{"compound": "MoOCl* dissociation to MoCl* + O* at the (321) surface of molybdenum", "method": "optB88-vdW//rev-vdW-DF2", "remark": "this method puts whole depositions too far uphill", "reaction energy (each species adsorbed separately) [eV]": -0.13}
{"compound": "CH2CHCH* → C2H2* + CH2* on Si-terminated IrSi(011) (lattice parameters b < a < c)", "method": "r2SCAN+rVV10//rev-vdW-DF2", "remark": "not checked against measurements", "reaction energy (each species adsorbed separately) [eV]": 0.43}
{"compound": "otherwise clean (2×1)-Si(001) with a lone Ge atom right below the active site", "system": "reaction SiH3* → SiH2* + H* (decomposition of an adsorbed fragment; the group's H moves to a surface Si atom that is three or more bonds from its site, and its Si atom bonds to a surface Si atom that is bonded to its site) at the two atoms of one dimer (Si-SiH3 and Si-H), slab model with a 2.36 nm² lateral cell", "method": "r2SCAN+rVV10", "remark": "not checked against measurements; a bare dimer is flat rather than buckled in some state; other bonds change too; the product isn't quite the equation's", "reaction energy [eV]": 0.74}
{"compound": "reaction Rh(acac)* → Rh* + acac* on Rh(111)", "system": "acac: acetylacetonate", "method": "rev-vdW-DF2", "remark": "this method puts whole depositions too far uphill", "reaction energy (each species adsorbed separately) [eV]": 0.14}
{"compound": "bare Ru(0001) surface", "system": "reaction BuCN → C5H8N* + H* (by C-H scission; BuCN = pentanenitrile), 1.01 nm² of surface per supercell", "method": "RPBE//r2SCAN+rVV10", "remark": "not checked against measurements", "reaction energy (from the separated reactants to the adsorbed products) [eV]": 0.04}
{"compound": "pristine (100) surface of TiN", "system": "reaction PhNMe2 → C8H10N* + H* (by C-H scission, with the H going to the surface's N; PhNMe2 = N,N-dimethylaniline), 1.16 nm² of surface per supercell", "method": "r2SCAN+rVV10", "remark": "not checked against measurements", "reaction energy (from the separated reactants to the adsorbed products) [eV]": -0.26}
{"compound": "the reaction CH3C(N)CHO* → CH3C(N)CO* + H* on Cu(111)", "method": "rev-vdW-DF2", "remark": "not checked against measurements", "reaction energy (each species adsorbed separately) [eV]": 0.67}
{"compound": "SiH2I2(ads) → SiHI2(ads) + H(ads) on Si-terminated tetragonal MoSi2(112)", "method": "rev-vdW-DF2", "remark": "not checked against measurements", "reaction energy (each species adsorbed separately) [eV]": -1.22}
{"compound": "reaction Co(Me-amd)* → Co(CH3NC(CH2)NCH3)* + H* on Si-terminated CoSi2(111)", "system": "Me-amd: N,N'-dimethylacetamidinate", "method": "optB88-vdW//rev-vdW-DF2", "remark": "this method puts whole depositions too far uphill", "reaction energy (each species adsorbed separately) [eV]": 0.94}
{"compound": "CH3CH(CH2)CH3 detachment step on Al–Ir-terminated IrAl(110) (Al(CH3CH(CH2)CH3)2(acac)* → Al(CH3CH(CH2)CH3)(acac)* + CH3CH(CH2)CH3*)", "system": "acac: acetylacetonate", "method": "optB88-vdW//rev-vdW-DF2", "remark": "this method puts whole depositions too far uphill", "reaction energy (each species adsorbed separately) [eV]": -0.92}
{"compound": "bare W(110)", "system": "reaction [C2H6N]* + HfCpCl3 → Cl* + [C2H6N]Hf(C5H5)Cl2 (HfCpCl3 = trichloro(cyclopentadienyl)hafnium) at a full inhibitor layer of bis(dimethylamino)dimethylsilane (bound by SiMe2(NMe2)2 → SiC4H12N* + C2H6N*; 1.3 per nm²), 1.48 nm² cell", "method": "r2SCAN+rVV10", "remark": "not checked against measurements", "reaction energy (from the separated reactants to the adsorbed products) [eV]": -0.73}
{"compound": "amorphous SiO2 surface with an OH density of 4.1 nm⁻²", "system": "reaction O-H* + Mo(NMe2)4 → O-Mo(NMe2)3* + HNMe2 (Mo(NMe2)4 = tetrakis(dimethylamido)molybdenum) at a full inhibitor layer of (dimethylamino)trimethylsilane (bound by SiMe3(NMe2) + H* → SiC3H9* + C2H7N; 2.8 per nm²), less one molecule per cell,, 1.45 nm² of surface per supercell", "method": "rev-vdW-DF2//r2SCAN+rVV10", "remark": "not checked against measurements; one patch of a glass that a learned potential made; the slab has a lower form", "reaction energy (from the separated reactants to the separated products) [eV]": -0.07}
{"compound": "reaction tmeda* + O* → CH3N(CH3)CH2CHN(CH3)CH3* + OH* on Co(0001)", "system": "tmeda: tetramethylethylenediamine", "method": "rev-vdW-DF2", "remark": "not checked against measurements", "reaction energy (each species adsorbed separately) [eV]": 0.06}
{"compound": "reaction BC* → B* + C* on Al-terminated θ-CuAl2(001)", "method": "r2SCAN+rVV10//rev-vdW-DF2", "remark": "not checked against measurements", "reaction energy (each species adsorbed separately) [eV]": 0.82}
{"compound": "the reaction Nb(CH3)3Cl* → Nb(CH3)2Cl* + CH3* on Si-terminated NbSi2(10-12)", "method": "rev-vdW-DF2", "remark": "this method puts whole depositions too far uphill; the surface itself rearranges", "reaction energy (each species adsorbed separately) [eV]": -1.30}
{"compound": "decomposition of adsorbed Mo(NH3)Br4 to adsorbed MoBr4 and NH3 over the Mo/N-terminated (001) surface of β-Mo2N", "method": "r2SCAN+rVV10//rev-vdW-DF2", "remark": "this method puts whole depositions too far uphill; may include the slab's own magnetism; the program warned about an electronic state", "reaction energy (each species adsorbed separately) [eV]": -0.46}
{"compound": "elementary step CCHCH2CHCCHCH2CO* + O* → CCHCH2CHCCCH2CO* + OH* on Ir(111)", "method": "r2SCAN+rVV10//rev-vdW-DF2", "remark": "not checked against measurements", "reaction energy (each species adsorbed separately) [eV]": 0.28}
{"compound": "Si(001)-(2×1), bare except at the reaction site", "system": "reaction BCl* → B* + Cl* (decomposition of an adsorbed fragment; the group's Cl moves to a surface Si atom that is two bonds from its site) bridging the two atoms of one dimer (Si and Si), slab model with a 2.36 nm² lateral cell", "method": "rev-vdW-DF2//r2SCAN+rVV10", "remark": "not checked against measurements", "reaction energy [eV]": 0.53}
{"compound": "hydroxylated β-Ga2O3(010) with a terminal-OH coverage of 5.8 per nm² and a bridging-OH coverage of 5.8 per nm²", "system": "reaction O-H* + Hf(NMe2)4 → O-Hf(NMe2)3* + HNMe2 (first ligand exchange), slab model with a 1.37 nm² lateral cell", "method": "r2SCAN+rVV10", "remark": "not checked against measurements; other bonds change too", "reaction energy (from the separated reactants to the separated products) [eV]": -1.67, "reaction energy (from the separated reactants to the adsorbed products, before desorption) [eV]": -2.63, "desorption energy of the gaseous product [eV]": 0.96}
{"compound": "amorphous Si3N4 with 4.3 NH2 and 4.3 NH per nm²", "system": "reaction N-H* + Ru(PhEt)(Et-chd) → N-Ru(Et-chd)(PhEt·H)* (Ru(PhEt)(Et-chd) = (1-ethyl-1,4-cyclohexadiene)(ethylbenzene)ruthenium) at a full inhibitor layer of acetic acid (bound by AcOH + NH2* → C2H3O2* + NH3; 4.3 per nm²), less one molecule per cell,, 1.16 nm² cell", "method": "r2SCAN+rVV10", "remark": "not checked against measurements; its edge-sharing tetrahedra may be unusually reactive; one patch of a glass that a learned potential made; the slab has a lower form", "reaction energy (from the separated reactants to the adsorbed products) [eV]": 0.89}
{"compound": "bixbyite In2O3(111) with a bridging hydroxyl coverage of 3.4 OH/nm²", "system": "reaction O-H* + O-InMe2* → (O)2InMe* + CH4 (later ligand exchange; following O-H* + InMe3 → O-InMe2* + CH4; the grafted In is bonded to one O and one OH of the surface), slab model with a 1.78 nm² lateral cell", "method": "ωB97M-V//r2SCAN+rVV10", "remark": "not checked against measurements", "reaction energy (to the separated products) [eV]": 1.00, "reaction energy (to the separated products, at the best site found) [eV]": 0.78, "reaction energy (to the adsorbed products, before desorption) [eV]": 0.80, "desorption energy of the gaseous product [eV]": 0.20}
{"compound": "surface reaction SiOH* → OH* + Si* on the Si-terminated Mo5Si3(110) surface", "method": "rev-vdW-DF2", "remark": "not checked against measurements", "reaction energy (each species adsorbed separately) [eV]": 0.37}
{"compound": "elementary step SiCl* → Cl* + Si* on the Si-terminated NiSi2(111) slab", "method": "optB88-vdW//rev-vdW-DF2", "remark": "not checked against measurements", "reaction energy (each species adsorbed separately) [eV]": -0.59}
{"compound": "glassy phosphosilicate network of composition Si32P4O74 with 0.125 P atoms per Si", "system": "reaction Si-O + HCl → Si-Cl + H-O of one molecule with one Si-O bond, representative scissile bond of 1.61 Å, attacked Si center 4-fold coordinated by O, departing O 2-fold by Si with a bond angle of 158°", "method": "PBE0-D3(BJ) on r2SCAN+rVV10 geometries", "remark": "the same calculation in r2SCAN+rVV10 missed its lab check on reaction energies; the glass is a bond-switching model", "reaction energy (from the free gas and the empty glass, negative if favourable) [eV]": 0.51}
{"compound": "splitting of chemisorbed SiClF2 into adsorbed SiClF and a fluorine adatom on Si-terminated TaSi2(10-12)", "method": "r2SCAN+rVV10//rev-vdW-DF2", "remark": "not checked against measurements", "reaction energy (each species adsorbed separately) [eV]": 0.42}
{"compound": "fluorinated (-111)-oriented slab of monoclinic HfO2 with 18.3 × 10¹⁴ fluorine atoms per cm²", "system": "ligand transfer F* + AlCl3 → Cl* + AlFCl2, which hands Cl to a top Hf atom (originally bonded to 5 F and 3 O), periodic surface cell, 1.31 nm² in area", "method": "r2SCAN+rVV10", "remark": "not checked against measurements; other bonds change too; the starting site has a lower form; the surface is metastable, as it has a lower form", "reaction energy (from the separated reactants to the separated products) [eV]": 0.22}
{"compound": "Ta(NH2)F4(ads) → Ta(NH2)F3(ads) + F(ads) on ε-TaN(10-11) (N termination)", "method": "rev-vdW-DF2", "remark": "this method puts whole depositions too far uphill", "reaction energy (each species adsorbed separately) [eV]": -1.00}
{"compound": "reaction H2O* + I* → HI* + OH* on the Co/Si-terminated CoSi(100) surface", "method": "rev-vdW-DF2", "remark": "not checked against measurements", "reaction energy (each species adsorbed separately) [eV]": 0.64}
{"compound": "the reaction Al(CH3CH(CH2)CH3)2* + NiCl2* → Al(CH3CH(CH2)CH3)2Cl* + NiCl* on Al/Ni-terminated NiAl(110)", "method": "optB88-vdW//rev-vdW-DF2", "remark": "this method puts whole depositions too far uphill", "reaction energy (each species adsorbed separately) [eV]": -0.10}
{"compound": "H-covered In0.5Ga0.5P(001), 2×2 reconstructed", "system": "reaction H(g) + H* → H2(g) (abstraction by a radical) at a surface P atom, one H per dimer, 1.28 nm² cell", "method": "RPBE//r2SCAN+rVV10", "remark": "not checked against measurements; one random arrangement of the alloy", "reaction energy (from the separated reactants to the separated products) [eV]": -1.40}
{"compound": "hydroxylated wurtzite ZnO(0001), with 5.6 bridging OH per nm²", "system": "reaction OH* + aniline → NHPh* + H2O (surface group's replacement), 1.08 nm² cell", "method": "rev-vdW-DF2//r2SCAN+rVV10", "remark": "not checked against measurements; the polar slab has an unscreened field; the product isn't quite the equation's", "reaction energy (from the separated reactants to the separated products) [eV]": 0.22, "reaction energy (from the separated reactants to the adsorbed products, before desorption) [eV]": -1.12, "desorption energy of the gaseous product [eV]": 1.34}
{"compound": "amorphous hydrogenated silicon carbonitride (a-SiCN:H) containing 21 at.% hydrogen (Si46N32C26H28 model)", "system": "reaction Si-N + H2O → Si-OH + H-N of one molecule with one Si-N bond, one representative scissile bond of 1.79 Å making angles of 116° and 120° at N, first shells: 3 N and 1 C around the attacked Si, 3 Si around the leaving N", "method": "r2SCAN+rVV10", "remark": "this method missed its lab check on reaction energies; the glass is a bond-switching model; this glass's gap and easiest reactions may be those of defects; the attacked bond doesn't fully break", "reaction energy (from the free gas and the empty glass, negative if favourable) [eV]": 0.44}